alpha-SnSe in Pnma, carriers: holes, per-atom: 0.02; r²SCAN; superconducting temperature with 0.02 holes per atom in r2SCAN: 0.0 K; superconducting temperature by anisotropic theory with 0.02 holes per atom in r2SCAN: 0.0 K; electron-phonon coupling λ with 0.02 holes per atom in r2SCAN: 0.16; logarithmic mean energy of the phonons that couple with 0.02 holes per atom in r2SCAN: 8.1 meV